First-principles data

Q: What does DFT (PBEsol) give for Cd3Zn3SeTe5 (P2/m, #10)?
A: The calculated band gap is 0.00 eV.